{"formula": "(11-20)-oriented WC-type molybdenum monocarbide surface", "case": "8.7 Å thick film", "xc": "DFT-PBE", "mean NN distance [Å]": 2.128, "z_max − z_min of the slab's atomic positions [Å]": 7.101, "smallest interatomic separation [Å]": 2.029}
{"formula": "Li-Hg compound LiHg3", "sg": "P6_3/mmc, #194", "case": "(0001) slab, 4.8 Å thick film", "xc": "DFT (r2SCAN)", "remark": "doubtful", "D(E) averaged from about 0.2 eV below to about 0.2 eV above EF [states/eV per atom]": 0.506}
{"formula": "scandium aluminum nitride Sc5AlN6", "sg": "C2/m, #12", "case": "(100) slab, 6.6 Å thick film", "xc": "HSE06+D3(BJ)", "electron affinity (EA) [eV]": 2.21}
{"formula": "tantalum rhenium sulfide TaReS4", "sg": "Pm, #6", "xc": "PBE+D3(BJ)", "frequency of the lowest Γ-point optical mode (negative values denote imaginary frequencies) [cm⁻¹]": 131.5}
{"formula": "Rh-Ni compound RhNi", "sg": "P-6m2, #187", "xc": "DFT-PBEsol", "mean atomic volume [Å³/atom]": 12.3}
{"formula": "3C-carborundum", "sg": "F-43m, #216", "observed": "smallest direct gap = 5.8 eV (3C, X5v-X1c critical point transition, assigned with band calculation, reflectivity)", "xc": "HSE06+D3(BJ)", "theoretical lowest direct band-gap energy E_dir [eV]": 5.747}
{"formula": "(10-10)-oriented SnPb2SeTe2 surface", "sg": "P-3m1, #164", "case": "7.7 Å thick film", "xc": "hybrid DFT (HSE06)", "theoretical band gap Eg [eV]": 1.00}
{"formula": "Cs2LiAgCl4", "sg": "P4mm", "xc": "DFT-PBEsol", "crystallographic density Dx [g/cm³]": 3.755, "mean NN distance [Å]": 2.696, "a [Å]": 4.910, "lattice constant c [Å]": 9.585, "average distance between Ag and its 5 nearest neighbours [Å]": 2.626, "average distance between Li and its 5 nearest neighbours [Å]": 2.518}